DFT results

According to HISS, N on C's site with added H near the interface of SiO2 on 4H-SiC(11-20) (2.4 Å on the 4H-SiC side of interface 1) (remark: one site in one model; a metastable level in HSE06; the passivant doesn't stay bonded at the defect; the same calculation in HSE06 missed its lab check) has an ε(+1/0) − E_VBM, 4H-SiC of 0.39 eV.